DFT results

bilayer with MoSi$_2$N$_4$ on top of tin monosulfide by HSE06 with r2SCAN's spin-orbit shift -> calculated lower sheet's gap 2.126 eV, calculated upper sheet's gap 2.396 eV
antimony(01-12)/1L-GaTe by r2SCAN+rVV10 with HSE06 band edges (remark: this method failed a lab check: a barrier's change between two contacts, against spectra) -> electron barrier 0.726 eV, hole barrier 1.397 eV
film of lutetium monosilicide on silicon(001), with interfacial In by r2SCAN with HSE06 band edges (remark: this method failed its lab check) -> electron barrier 0.32 eV, hole barrier 0.80 eV
junction between lanthanum scandate and potassium niobate on a (001) KNbO$_3$ substrate by a dielectric-dependent hybrid+SOC (remark: this method failed a lab check: barrier for electrons) -> electron barrier from the first layer into the second -3.205 eV
platinum manganese (001) [P4/mmm]/Ba$_2$ZnO$_3$(001) [C2/c] stack by r2SCAN+rVV10 with HSE06 band edges (remark: this method failed a lab check: a barrier's change between two metals on one substrate) -> electron barrier 2.40 eV, hole barrier 2.07 eV
TiSi on O-terminated diamond(001) by r2SCAN with HSE06 band edges (remark: this method failed its lab check) -> electron barrier 3.11 eV, hole barrier 2.19 eV
P4/mmm FeNi(101) on R-3m GeSb2Te4(0001) by r2SCAN+rVV10 (remark: this method failed a lab check: work of separation) -> work of separation 1.42 J/m²
a-Ca$_{0.7}$Hf$_{0.3}$O$_{1.3}$/gallium nitride gate stack by r2SCAN with hybrid band edges (remark: a learned potential made the glass; this method failed a lab check: barrier for electrons) -> electron barrier 1.597 eV
CaCd$_2$As$_2$(0001) [P-3m1]/molybdenum disulfide (0001) [P6$_3$/mmc] heterostructure by r2SCAN+rVV10 with HSE06 band edges -> valence offset (film less substrate) 1.05 eV, conduction offset (film less substrate) 0.51 eV
a-Nd$_{0.9}$Si$_{0.1}$O$_{1.55}$/gallium nitride gate stack by r2SCAN with hybrid band edges (remark: a learned potential made the glass; 4f levels left out) -> hole barrier 0.253 eV
junction between La$_{0.5}$Bi$_{0.5}$Ga$_{0.5}$In$_{0.5}$O$_3$ and Sr$_{0.5}$Pb$_{0.5}$SnO$_3$ on a (001) K$_{0.5}$Na$_{0.5}$NbO$_3$ substrate by a dielectric-dependent hybrid+SOC -> hole barrier from the first layer into the second 0.266 eV, calculated first layer's gap 4.011 eV, calculated second layer's gap 3.401 eV
P-31m Ta2N(10-10) on P4/ncc Sr3SiO5(110) by r2SCAN+rVV10 -> shortest distance across 1.86 Å, interface dipole 4.05 eV